Cu5O2(PO4)2 [P-1] by r²SCAN → D_calc 4.63 g cm⁻³, E_compound − E_competing phases 6 meV atom⁻¹, cohesive energy of the solid 4.66 eV/atom
Sc2AsS [P63/mmc], (10-12) surface by r²SCAN → surface energy per unit area 1.11 J m-2
In2MoO6 [P321] by r2SCAN+U+rVV10 → formation energy from the elements -1.90 eV/atom
AgAlTe2 [I-42d] by HSE06 with spin-orbit coupling where it matters, at 300 K → valence-band DOS effective mass md* from HSE06 0.51 m_e
MoBi2O6 [Aea2, orthorhombic], Ge_i by the study of a defect (r2SCAN, against HSE06's band edges, with one trapped carrier's self-interaction removed) → defect formation energy at mid-gap under the most favorable growth conditions -0.42 eV, ΔEf of the interstitial (EF at mid-gap, μ of the pure element) -1.19 eV
KBa2Bi3O9 [P-3m1] by r²SCAN → net magnetic moment μ 0.00 μB per atom
Mg3WN4 [Pmn21] by an optimally tuned hybrid (PBE-based, with a spin-orbit correction) → theoretical direct–fundamental bandgap difference (optimally tuned hybrid functional) 0.11 eV
Bi2Te3 [R-3m, rhombohedral] by HSE06+D3 → theoretical direct band gap 0.63 eV, D_calc 8.21 g cm⁻³, E_compound − E_competing phases -59 meV atom⁻¹ [measured: smallest direct gap 0.18 eV, density 7.7 g/cm³ (300 K)]
MnY2Se4 [Fd-3m, cubic] by r2SCAN+U → maximum local magnetic moment 4.47 Bohr magnetons, saturation magnetic polarisation Js 0.00 T, E(lowest non-FM order) − E(FM) -1 meV per magnetic atom
Ta4Ag2O11 [R-3c, rhombohedral] by the study of doping limits (r2SCAN, against HSE06's band edges) → n-type pinning energy below the CBM 2.11 eV
GaTmS3 [P21/m, monoclinic] by HSE06+D3 → formation energy from the elements -1.53 eV/atom
YInO3 [P63cm] by r²SCAN → D_calc 5.97 g cm⁻³, E_compound − E_competing phases 4 meV atom⁻¹, cohesive energy of the solid 5.87 eV/atom
ZnMg3Se4 [P-43m, cubic] by r²SCAN → D_calc 3.71 g cm⁻³, E_compound − E_competing phases 16 meV atom⁻¹, cohesive energy of the solid 3.39 eV/atom
GaHg2CuSe4 [I-42m, tetragonal] by GGA-PBEsol → modulus of elasticity in shear 20 GPa, E 54 GPa
GaRhY2 [Fm-3m, cubic] by r²SCAN → incompressibility 92 GPa
Ni3Sc2 [Cmce, orthorhombic] by r²SCAN → incompressibility 130 GPa
BaSrBi3 [Pnna], (110) surface by r2SCAN+rVV10 → ionization potential 3.54 eV
Al20Gd12O47S [P1, triclinic], (-111) surface by r²SCAN → surface energy per unit area 1.42 J m-2
WSrN3 [C2/c, monoclinic] by r²SCAN → volume 16.2 Å3/atom
Bi15ScO24 [Pm] by r²SCAN → formation energy from the elements -1.40 eV/atom
GdFeNi4 [Cmmm], (130) surface by r²SCAN → surface energy per unit area 2.09 J m-2
B3 BeTe, Ge_Te by r2SCAN, against HSE06's band edges → position of the defect's donor level below E_CBM 2.35 eV
AuYbSi [Imm2, orthorhombic] by r2SCAN+rVV10 → modulus of elasticity in shear 55 GPa, E 140 GPa
ZnLaSbO [P4/nmm, tetragonal] by r²SCAN → volume 21.4 Å3/atom
AlGa3N4 [Pm, monoclinic], Ru_Ga by the study of a defect in HSE06 (with r2SCAN's lattice and size correction) → depth of the defect donor level from the conduction band edge (HSE06 hybrid functional) 1.44 eV, defect acceptor charge transition level (CTL) relative to EV from the HSE06 hybrid functional 3.15 eV, HSE06 trap depth of the deepest defect level, relative to the nearest band edge 1.44 eV
RuCoSrO5 [P21/c, monoclinic] by r²SCAN → formation energy from the elements -1.72 eV/atom
Pt5Fe [Cmmm, orthorhombic] by r²SCAN → incompressibility 253 GPa
InBa2I [Cmcm, orthorhombic] by r2SCAN+rVV10 → volume 38.9 Å3/atom
NiTeO4 [P21/c, monoclinic], neutral Va_O, O-rich by r²SCAN → defect formation energy 1.80 eV
BiNaF6 [R-3, rhombohedral] by an optimally tuned hybrid (PBE-based, with a spin-orbit correction) → theoretical direct–fundamental bandgap difference (optimally tuned hybrid functional) 0.03 eV
LaBN2 [P-1, triclinic] by G0W0 from r2SCAN (with r2SCAN's spin-orbit coupling added) → theoretical lowest direct G₀W₀ quasiparticle gap including SOC 3.83 eV, theoretical difference between the direct and fundamental band gaps (G0W0+SOC) 0.22 eV
SnNiLi2O4 [P2/m, monoclinic] by r2SCAN+U → incompressibility 118 GPa